Calculated properties

With r2SCAN+rVV10 shifted to the HSE06 gap, we obtain for triclinic C₁₄H₁₄Br₂O₂Se (P-1) a long-wavelength limit of the optical refractive index n∞ of 1.97, an electronic part of the relative permittivity (εel) of 3.90, a refractive index at 589 nm of 2.12, a Δn (long-wavelength limit) of 0.265, a Δn(589 nm) of 0.402 and a constringence of 6.7.
Calculations on triclinic Cs1 Se3 Sn1 (P-1) with r2SCAN+rVV10 shifted to the HSE06 gap yield a long-wavelength limit of the optical refractive index n∞ of 2.45, an electronic part of the relative permittivity (εel) of 6.00, a refractive index at 589 nm of 2.76, a Δn (long-wavelength limit) of 0.386, a Δn(589 nm) of 0.636 and a photon energy hν at the 1 per micron onset of direct absorption of 2.25 eV.
Calculations on monoclinic Ca1 Li2 O6 Os1 (P2₁/c) with r2SCAN shifted to the HSE06 gap yield a long-wavelength limit of the optical refractive index n∞ of 2.67, an electronic part of the relative permittivity (εel) of 7.11, a refractive index at 589 nm of 3.28, a Δn (long-wavelength limit) of 0.158, a Δn(589 nm) of 0.308 and a photon energy hν at the 1 per micron onset of direct absorption of 2.33 eV.
With r2SCAN+rVV10 shifted to the HSE06 gap, we obtain for CmCl5 (P-1) a long-wavelength limit of the optical refractive index n∞ of 1.79, an electronic part of the relative permittivity (εel) of 3.21, a refractive index at 589 nm of 1.83, a Δn (long-wavelength limit) of 0.241, a Δn(589 nm) of 0.265 and a constringence of 33.
Calculations on tetragonal As5 Br1 Sr8 (I-4) with r2SCAN+rVV10 shifted to the HSE06 gap yield a long-wavelength limit of the optical refractive index n∞ of 2.73, an electronic part of the relative permittivity (εel) of 7.48, a refractive index at 589 nm of 3.39, a Δn (long-wavelength limit) of 0.046, a Δn(589 nm) of 0.192 and a photon energy hν at the 1 per micron onset of direct absorption of 2.01 eV.
Calculations on hexagonal titanium disulfide (P6₃mc) with r2SCAN+rVV10 shifted to the HSE06 gap yield a long-wavelength limit of the optical refractive index n∞ of 3.66, an electronic part of the relative permittivity (εel) of 13.4, a refractive index at 589 nm of 4.18, a Δn (long-wavelength limit) of 1.050, a Δn(589 nm) of 0.940 and a photon energy hν at the 1 per micron onset of direct absorption of 1.15 eV. When TiS2 (P-3m1) is measured, the refractive index is 3.7 and the electronic permittivity is 13.7 (in the basal plane, infrared reflectivity).
Calculations on triclinic Cl8 Ru1 Zn2 (P-1) with r2SCAN+rVV10 shifted to the HSE06 gap yield a long-wavelength limit of the optical refractive index n∞ of 2.17, an electronic part of the relative permittivity (εel) of 4.70, a refractive index at 589 nm of 1.59, a Δn (long-wavelength limit) of 0.309, a Δn(589 nm) of 1.929 and a photon energy hν at the 1 per micron onset of direct absorption of 1.85 eV.
With r2SCAN+U shifted to the HSE06 gap, we obtain for monoclinic Ba1 Ni1 O6 Ru1 (C2) a long-wavelength limit of the optical refractive index n∞ of 2.84, an electronic part of the relative permittivity (εel) of 8.05, a refractive index at 589 nm of 3.38, a Δn (long-wavelength limit) of 0.506, a Δn(589 nm) of 1.036 and a photon energy hν at the 1 per micron onset of direct absorption of 1.34 eV.
Calculations on rhombohedral B6 Ba7 Ge1 O18 (R-3) with r2SCAN shifted to the HSE06 gap yield a long-wavelength limit of the optical refractive index n∞ of 1.74, an electronic part of the relative permittivity (εel) of 3.03, a refractive index at 589 nm of 1.76, a Δn (long-wavelength limit) of 0.003, a Δn(589 nm) of 0.003 and a constringence of 58.
With r2SCAN+U shifted to the HSE06 gap, we obtain for Ca2HfVO6 (P21/c) a long-wavelength limit of the optical refractive index n∞ of 2.13, an electronic part of the relative permittivity (εel) of 4.54, a refractive index at 589 nm of 2.23, a Δn (long-wavelength limit) of 0.056, a Δn(589 nm) of 0.064 and a photon energy hν at the 1 per micron onset of direct absorption of 2.77 eV.
Calculations on MgCl2·6H2O (C2/m) with r2SCAN+rVV10 shifted to the HSE06 gap yield a long-wavelength limit of the optical refractive index n∞ of 1.53, an electronic part of the relative permittivity (εel) of 2.35, a refractive index at 589 nm of 1.55, a Δn (long-wavelength limit) of 0.037, a Δn(589 nm) of 0.038 and a constringence of 59. In the lab, it shows a refractive index of 1.507 (bischofite, at 589 nm, anisotropic crystal) and a size of the birefringence of 0.034 (bischofite, at 589 nm).
Calculations on rhombohedral Ir1 Li2 O6 Pa1 (R-3) with r2SCAN shifted to the HSE06 gap yield a long-wavelength limit of the optical refractive index n∞ of 2.73, an electronic part of the relative permittivity (εel) of 7.44, a refractive index at 589 nm of 2.56, a Δn (long-wavelength limit) of 0.377, a Δn(589 nm) of 1.250 and a photon energy hν at the 1 per micron onset of direct absorption of 1.46 eV.
Calculations on Sr2(Cl2)(SeO4)2 (C2/m) with r2SCAN shifted to the HSE06 gap yield a long-wavelength limit of the optical refractive index n∞ of 1.61, an electronic part of the relative permittivity (εel) of 2.58, a refractive index at 589 nm of 1.62, a Δn (long-wavelength limit) of 0.109, a Δn(589 nm) of 0.115 and a constringence of 54.
Calculations on trigonal Ga1 La1 O8 P2 (P-3) with r2SCAN shifted to the HSE06 gap yield a long-wavelength limit of the optical refractive index n∞ of 1.70, an electronic part of the relative permittivity (εel) of 2.89, a refractive index at 589 nm of 1.71, a Δn (long-wavelength limit) of 0.012, a Δn(589 nm) of 0.012 and a constringence of 79.
Calculations on orthorhombic Cu1 La1 Se2 Sr1 Te1 (Cmcm) with r2SCAN+rVV10 shifted to the HSE06 gap yield a long-wavelength limit of the optical refractive index n∞ of 2.59, an electronic part of the relative permittivity (εel) of 6.70, a refractive index at 589 nm of 2.86, a Δn (long-wavelength limit) of 0.106, a Δn(589 nm) of 0.118 and a photon energy hν at the 1 per micron onset of direct absorption of 2.38 eV.
Calculations on rhombohedral Mg1 O6 Se2 Tl2 (R-3m) with r2SCAN shifted to the HSE06 gap yield a long-wavelength limit of the optical refractive index n∞ of 2.09, an electronic part of the relative permittivity (εel) of 4.36, a refractive index at 589 nm of 2.16, a Δn (long-wavelength limit) of 0.059, a Δn(589 nm) of 0.054 and a constringence of 21.
Calculations on Er2Mo3O10(SeO3)2·H2O (P21/m) with r2SCAN shifted to the HSE06 gap yield a long-wavelength limit of the optical refractive index n∞ of 2.08, an electronic part of the relative permittivity (εel) of 4.32, a refractive index at 589 nm of 2.15, a Δn (long-wavelength limit) of 0.123, a Δn(589 nm) of 0.143 and a photon energy hν at the 1 per micron onset of direct absorption of 3.48 eV.
With r2SCAN+U shifted to the HSE06 gap, we obtain for monoclinic Cr1 F5 Zn1 (P2₁/c) a long-wavelength limit of the optical refractive index n∞ of 1.54, an electronic part of the relative permittivity (εel) of 2.38, a refractive index at 589 nm of 1.56, a Δn (long-wavelength limit) of 0.023, a Δn(589 nm) of 0.023 and a constringence of 58.
Calculations on MnThBr6 (P-31m) with r2SCAN+U+rVV10 shifted to the HSE06 gap yield a long-wavelength limit of the optical refractive index n∞ of 1.91, an electronic part of the relative permittivity (εel) of 3.66, a refractive index at 589 nm of 1.97, a Δn (long-wavelength limit) of 0.097, a Δn(589 nm) of 0.107 and a constringence of 24.
With r2SCAN+rVV10 shifted to the HSE06 gap, we obtain for CsKPH (P3m1) a long-wavelength limit of the optical refractive index n∞ of 2.08, an electronic part of the relative permittivity (εel) of 4.34, a refractive index at 589 nm of 2.32, a Δn (long-wavelength limit) of 0.084, a Δn(589 nm) of 0.204 and a photon energy hν at the 1 per micron onset of direct absorption of 2.36 eV.
Calculations on rhombohedral Ni1 O24 P6 Sb3 (R3) with r2SCAN+U shifted to the HSE06 gap yield a long-wavelength limit of the optical refractive index n∞ of 1.70, an electronic part of the relative permittivity (εel) of 2.89, a refractive index at 589 nm of 1.77, a Δn (long-wavelength limit) of 0.019, a Δn(589 nm) of 0.039 and a photon energy hν at the 1 per micron onset of direct absorption of 2.51 eV.
Calculations on monoclinic Cr3 Mn3 O16 Sn2 (Cm) with r2SCAN+U shifted to the HSE06 gap yield a long-wavelength limit of the optical refractive index n∞ of 2.35, an electronic part of the relative permittivity (εel) of 5.52, a refractive index at 589 nm of 2.59, a Δn (long-wavelength limit) of 0.260, a Δn(589 nm) of 0.355 and a photon energy hν at the 1 per micron onset of direct absorption of 2.18 eV.
Calculations on BaLaBr5 (C2/c) with r2SCAN+rVV10 shifted to the HSE06 gap yield a long-wavelength limit of the optical refractive index n∞ of 1.97, an electronic part of the relative permittivity (εel) of 3.87, a refractive index at 589 nm of 2.01, a Δn (long-wavelength limit) of 0.051, a Δn(589 nm) of 0.055 and a constringence of 28.
Calculations on C13H12Br2N2Zn (P-1) with r2SCAN+rVV10 shifted to the HSE06 gap yield a long-wavelength limit of the optical refractive index n∞ of 1.90, an electronic part of the relative permittivity (εel) of 3.60, a refractive index at 589 nm of 2.07, a Δn (long-wavelength limit) of 0.487, a Δn(589 nm) of 0.813 and a photon energy hν at the 1 per micron onset of direct absorption of 2.55 eV.
Calculations on BaZnTiF7 (P21/c) with r2SCAN+U shifted to the HSE06 gap yield a long-wavelength limit of the optical refractive index n∞ of 1.55, an electronic part of the relative permittivity (εel) of 2.41, a refractive index at 589 nm of 1.56, a Δn (long-wavelength limit) of 0.025, a Δn(589 nm) of 0.026 and a constringence of 74.
With r2SCAN+rVV10 shifted to the HSE06 gap, we obtain for triclinic C₆H₆N₂O₅ (P-1) a long-wavelength limit of the optical refractive index n∞ of 1.73, an electronic part of the relative permittivity (εel) of 2.99, a refractive index at 589 nm of 1.77, a Δn (long-wavelength limit) of 0.423, a Δn(589 nm) of 0.462 and a constringence of 27.
With r2SCAN shifted to the HSE06 gap + SOC, we obtain for monoclinic Bi1 In1 S3 (P2₁/m) a long-wavelength limit of the optical refractive index n∞ of 3.13, an electronic part of the relative permittivity (εel) of 9.83, a refractive index at 589 nm of 3.82, a Δn (long-wavelength limit) of 0.299, a Δn(589 nm) of 0.525 and a photon energy hν at the 1 per micron onset of direct absorption of 1.63 eV.
With r2SCAN shifted to the HSE06 gap, we obtain for tetragonal Gd2 O5 Re1 (I4/m) a long-wavelength limit of the optical refractive index n∞ of 2.36, an electronic part of the relative permittivity (εel) of 5.55, a refractive index at 589 nm of 2.56, a Δn (long-wavelength limit) of 0.190, a Δn(589 nm) of 0.163 and a photon energy hν at the 1 per micron onset of direct absorption of 2.13 eV.
Calculations on SO2Cl2 (Fdd2) with r2SCAN+rVV10 shifted to the HSE06 gap yield a long-wavelength limit of the optical refractive index n∞ of 1.69, an electronic part of the relative permittivity (εel) of 2.87, a refractive index at 589 nm of 1.72, a Δn (long-wavelength limit) of 0.091, a Δn(589 nm) of 0.101 and a constringence of 43.
Calculations on monoclinic calcium nitride (C2/m) with r2SCAN shifted to the HSE06 gap yield a long-wavelength limit of the optical refractive index n∞ of 2.32, an electronic part of the relative permittivity (εel) of 5.40, a refractive index at 589 nm of 2.50, a Δn (long-wavelength limit) of 0.072, a Δn(589 nm) of 0.089 and a photon energy hν at the 1 per micron onset of direct absorption of 2.93 eV.
With r2SCAN+U shifted to the HSE06 gap, we obtain for cubic Cl6 Cr1 In2 Li1 (Fm-3m) a long-wavelength limit of the optical refractive index n∞ of 2.07, an electronic part of the relative permittivity (εel) of 4.27, a refractive index at 589 nm of 2.15, a photon energy hν at the 1 per micron onset of direct absorption of 3.87 eV, a computed excess of the optical onset over the energy gap of 1.29 eV and a photon energy hν at the 10 per micron onset of direct absorption of 4.17 eV.
With r2SCAN shifted to the HSE06 gap, we obtain for TbHoZn2As2O2 (P4mm) a long-wavelength limit of the optical refractive index n∞ of 3.03, an electronic part of the relative permittivity (εel) of 9.15, a refractive index at 589 nm of 3.40, a Δn (long-wavelength limit) of 0.173, a Δn(589 nm) of 0.331 and a photon energy hν at the 1 per micron onset of direct absorption of 2.45 eV.